Computed values

## OZr₃ (space group P6₃22), T = 600 K
DFT-r2SCAN results
remark: metallic, and in good metals electrons carry most of the heat; by r2SCAN, their part is 6.6 W/(m K) at 300 K; the lattice part leaves out scattering by electrons, so may be too high
phononic part of the thermal conductivity: 5.7 W m-1 K-1
phonon thermal conductivity of the isotopically pure crystal: 6.0 W m-1 K-1
lattice thermal conductivity at a grain size of 100 nm: 4.6 W m-1 K-1
lattice component of thermal diffusivity: 2.6 mm²/s
volumetric heat capacity at constant volume: 2.24 MJ/(m³ K)
heat-capacity-weighted anharmonic phonon linewidth as a percentage of frequency: 1.5

## BaMnSbF (space group P4/nmm), at 300 K
r2SCAN+rVV10 results
phononic part of the thermal conductivity: 5.8 W m-1 K-1
phonon thermal conductivity of the isotopically pure crystal: 5.9 W m-1 K-1
lattice thermal conductivity at a grain size of 100 nm: 3.9 W m-1 K-1
lattice component of thermal diffusivity: 3.6 mm²/s
volumetric heat capacity at constant volume: 1.63 MJ/(m³ K)
heat-capacity-weighted anharmonic phonon linewidth as a percentage of frequency: 1.2